Simulation summary

| crystal | system | functional | remark | result |
|---|---|---|---|---|
| a-Al₂O₃ (7.2 OH/nm²) | reaction Mo(CO)6 → Mo(CO)5* + CO at a full inhibitor layer of hexafluoroacetylacetone (enol) (bound by Hhfac + OH* → C5HO2F6* + H2O; 2.7 per nm²), 1.11 nm² cell | optB88-vdW//r²SCAN+rVV10 | not checked against measurements; from a constrained structure, not a true saddle; one patch of a glass that a learned potential made; the slab has a lower form | ΔETS (vs. separated reactants) 6.31 eV; activation energy Ea referenced to the adsorbed state 7.00 eV |
| a-HfO₂ (6.7 OH/nm²) | reaction O-H* + Hf(NMe2)4 → O-Hf(NMe2)3* + HNMe2 (Hf(NMe2)4 = tetrakis(dimethylamido)hafnium) at a full inhibitor layer of methoxytrimethylsilane (bound by SiMe3(OMe) + H* → SiC3H9* + CH4O; 2.5 per nm²), less one molecule per cell,, 1.19 nm² cell | optB88-vdW//r²SCAN+rVV10 | not checked against measurements; from a constrained structure, not a true saddle; one patch of a glass that a learned potential made | ΔETS (vs. separated reactants) -1.10 eV; change in transition-state energy due to the inhibitor (inhibited − uninhibited, most favorable site on each) 0.91 eV |